Computed values

| Formula | Symmetry | Case | Theory | Remark | Result |
|---|---|---|---|---|---|
| Ca<sub>3</sub>LaTi<sub>4</sub>O<sub>12</sub> | Pm, #6 | - | N12 | - | DOS within ~0.4 eV of E<sub>F</sub> 0.230 states/eV per atom |
| skutterudite LaOs<sub>4</sub>As<sub>12</sub> | - | - | DFT (r2SCAN) | - | DOS within ~0.4 eV of E<sub>F</sub> 0.574 states/eV per atom |
| RbSO2H | C2/m | neutral rubidium vacancy (V_Rb) (5-fold site), 40-atom simulation cell | DFT (LDA) | - | calculated largest E<sub>g</sub> near the Fermi energy 2.918 eV; calculated gap between the highest occupied and lowest unoccupied levels 0.021 eV |
| (11-20) BaZnAl<sub>2</sub> surface | R-3m, #166 | 4.3 Å thin film | r2SCAN+D3(BJ)-ATM | - | surface formation energy 0.78 J/m^2 |
| SrPdGe<sub>3</sub> | I4mm, #107 | neutral Xe at an interstitial site, 25-atom supercell | v2-sregTM | - | DOS within ~0.4 eV of E<sub>F</sub> 0.309 states/eV per atom |
| (1 1 0) WCu<sub>4</sub>Al<sub>3</sub> surface | P4/mmm, #123 | 3.9 Å thin film | DFT (r2SCAN) | - | DOS within ~0.2 eV of E<sub>F</sub> 0.363 states/eV per atom |
| ordered Sn<sub>0.125</sub>Ge<sub>0.875</sub> | C2/m, #12 | neutral Ge vacancy (site 5 of 5), 32-atom supercell | DFT (r2SCAN) | doubtful: a label or description may not fit the structure that was computed | average outward displacement of the defect's nearest neighbors -0.598 Å; max. displacement of host atoms 2.240 Å |
| ordered ZnZr<sub>0.5</sub>Ti<sub>0.5</sub>SnO<sub>5</sub> | Cm, #8 | - | BLYP | - | directional harmonic mean hole mass ⟨1/m<sub>h</sub>*⟩⁻¹ 2.442 m_0 |
| (1 1 0) half-Heusler MgPdSb surface | F-43m, #216 | 11.1 Å thin film | DFT (r2SCAN) | - | electron work function 4.37 eV |
| NbMn<sub>2</sub> | P6<sub>3</sub>/mmc, #194 | neutral Mn vacancy (site 2 of 2), supercell size: 36 atoms, chemical potential limit: Nb-rich | DFT (LDA) | doubtful: it includes the strain energy of another functional's geometry | formation energy 2.50 eV |
| Hf<sub>6</sub>C<sub>5</sub>O | C2/m, #12 | neutral Hf vacancy (site 1 of 2), 36-atom cell, chemical potentials of the pure elements | hybrid DFT (HSE06) | doubtful: it includes the strain energy of another functional's geometry | formation energy 7.00 eV |
| ordered Hf<sub>0.5</sub>Ti<sub>1.5</sub>CrSi<sub>2</sub> | Amm2, #38 | - | hybrid DFT (HSE06) | - | cell volume per atom 14.4 Å3/atom |
| In3Te2 | - | (11-20) film, about 9 Å thick, with Al for the outermost In | DFT (LDA) | - | calculated band-gap energy 0.00 eV |
| (1 0 0) Mg<sub>2</sub>IrSi<sub>2</sub> surface | P4/mbm, #127 | 12.4 Å thin film | hybrid DFT (HSE06) | - | calculated band-gap energy 0.00 eV |
| MgZrPtPd | F-43m, #216 | Zn at the Mg position, 1 of 8 replaced | r2SCAN+SOC | - | substitution energy E<sub>sub</sub> 0.37 eV |
| PtZn<sub>3</sub> | I4/mmm, #139 | - | DFT (LDA) | - | DOS within ~0.4 eV of E<sub>F</sub> 0.225 states/eV per atom |
| vysotskite (palladium sulfide) | - | Cl at the S position, 1 of 16 replaced | DFT (r2SCAN) | - | substitution energy E<sub>sub</sub> 0.38 eV |
| CaYPd<sub>5</sub>Ge<sub>2</sub> | P4/mmm, #123 | - | r2SCAN+SOC | - | DOS within ~0.4 eV of E<sub>F</sub> 0.462 states/eV per atom |
| Ge<sub>2</sub>SnF<sub>8</sub> | - | neutral F vacancy (site 1 of 3) in a sheet, 33-atom supercell | vdW-DF2 | doubtful | ionization energy 6.01 eV |
| (0 0 1) TiNiAl<sub>2</sub> surface | Cmcm, #63 | 6.2 Å thin film | DFT-PBEsol | - | surface formation energy 2.37 J/m^2 |
| (1 0 0) Zr<sub>2</sub>AlSi<sub>2</sub> surface | Immm, #71 | 3.9 Å thin film | hybrid DFT (HSE06) | - | electron work function 4.56 eV |
| La<sub>3</sub>LuO<sub>6</sub> | R-3, #148 | neutral La-on-Lu antisite (site 1 of 2), 40-atom cell, chemical potentials of the pure elements | DFT-PBEsol | - | formation energy 0.44 eV |
| Li<sub>5</sub>Y<sub>3</sub> | Amm2, #38 | - | hybrid DFT (HSE06) | doubtful | calculated band-gap energy 0.00 eV |
| BaAg5Ga2 | Immm | (010) surface, 7.5 Å film | WC | - | electron work function 3.29 eV |